DFT results

We ran HSE06 on BaCa3Se4 in Pm-3m, No. 221 (remark: doubtful: it includes the strain energy of another functional's geometry) and found that its ΔH_mix relative to BaSe (Fm-3m) and CaSe (Fm-3m) is 94.19 meV per atom.
We ran RPA@r²SCAN on BaCaSe2 in P4/mmm, No. 123 and found that its ΔH_mix relative to BaSe (Fm-3m) and CaSe (Fm-3m) is 109.1 meV per atom.